{"formula": "orthorhombic Mg2SiO4", "sg": "Cmc2_1", "case": "+2.4% biaxial strain parallel to (001)", "xc": "HSE", "calculated band gap [eV]": 6.26, "experiment": "unstrained Mg2SiO4 (forsterite, Pnma): band gap = 8.8 eV"}
{"formula": "monoclinic Sc4O4IBr3", "sg": "Cm", "xc": "r2SCAN+D3(BJ)-ATM", "calculated band gap [eV]": 2.33}